Computed values

| crystal | space group | method | volume per atom [Å^3/atom] |
|---|---|---|---|
| Hf2ZrN | C2/m | PBEsol | 17 |